DFT results

Compound  Space group  Theory  Result
RbNdF4  Pnma  r²SCAN shifted to the HSE06 gap  refractive index n along [100] at λ = 589 nm 1.53; RI at 589 nm (along b) 1.54; index of refraction for c-polarized light (589 nm) 1.54
MgRh2SnO6  R3  r2SCAN  avg. Bader charge (Mg) 1.77 e; avg. Bader charge (Rh) 1.34 e; avg. Bader charge (Sn) 2.53 e; avg. Bader charge (O) -1.16 e
ThPdAl  P-62m  r2SCAN  Th 6d partial density of states at the Fermi level per eV per Th atom 0.63; Th 5f partial density of states at the Fermi level per eV per Th atom 0.17; Pd 4d partial density of states at the Fermi level per eV per Pd atom 0.11; Al 3p partial density of states at the Fermi level per eV per Al atom 0.27
Na3Tl3MgCl8  R-3m  r²SCAN+rVV10  formation energy relative to the convex hull 40 meV per atom; E_coh per atom 3.28 eV per atom; crystal density 4.04 g/cm³; E_form (SOC) -1.724 eV per atom
La5YP6  C2/m  r²SCAN+rVV10  Re εr at 633 nm wavelength 8.2; dielectric loss factor ε″ at 633 nm wavelength 8.4
C8H4Cl2S8  C2/m  r²SCAN+rVV10  imaginary part of the dielectric constant due to interband transitions at 3 eV 1.4; imaginary part of the dielectric constant due to interband transitions at 5 eV 4.1
CaW2O2(PO4)2  Fddd  r²SCAN+U  principal EFG component Vzz at the P site 1.14 ×10²¹ V/m²; quadrupole asymmetry parameter for phosphorus 0.36
LaAuAs  P3m1  r2SCAN  optical reflectivity R at 450 nm 39 %; optical reflectivity R at 550 nm 45 %; optical reflectivity R at 633 nm 47 %; optical reflectivity R at 650 nm 46 %
VRhGa  P6_3/mmc  r2SCAN  mean V Bader volume 10.6 Å3; mean Rh Bader volume 18.1 Å3; mean Ga Bader volume 12.7 Å3
KPuTiO5  C2/c  r2SCAN  NN Ti–O separation 1.81 Å; NN Pu–O separation 2.07 Å; NN K–O separation 2.60 Å
La5Ir2  C2/c  r2SCAN  NN La–Ir separation 2.79 Å
Eu2H3I  P-3m1  r²SCAN shifted to the HSE06 gap  n(0) 2.41; optical permittivity ε_opt 5.79; n(589 nm) 2.78; birefringence in the long-wavelength limit 0.112; birefringence at a wavelength of 589 nm 0.108; photon energy at which the direct absorption coefficient reaches 1 μm⁻¹ 1.76 eV